At the PBEsol on rescaled r2SCAN geometries level, P at a vacancy trap on the Co sublattice of CoSi2 in Fm-3m (P in 8-fold Si coordination) (remark: not checked against measurements) shows an interstitial P–vacancy binding energy without zero-point correction (positive = attractive) of 1.66 eV and a trapping energy of interstitial phosphorus at the vacancy (positive if trapping is favourable, including r2SCAN zero-point energy) of 1.67 eV.
According to r2SCAN, P bound to a monovacancy in Pt in Fm-3m (P in 8-fold Pt coordination) (remark: not checked against measurements; run without spin, though r2SCAN would give the crystal moments) has an interstitial P–vacancy binding energy without zero-point correction (positive = attractive) of 1.08 eV and an Eb of interstitial P to the vacancy (with ZPE, Eb > 0 for attraction) of 1.12 eV.
At the RPBE on rescaled r2SCAN geometries level, P at a vacancy trap on the Si sublattice of TiSi2 in Cmcm (lowest-energy Si site, P coordinated by 2 Si and 6 Ti) (remark: not checked against measurements; the lowest interstitial has a host atom off its site, which may take a high barrier to reach; in the undisturbed crystal it would dissolve less, bind to vacancies more strongly and perhaps move faster) shows an interstitial P–vacancy binding energy without zero-point correction (positive = attractive) of 4.90 eV and a trapping energy of interstitial phosphorus at the vacancy (positive if trapping is favourable, including r2SCAN zero-point energy) of 4.90 eV.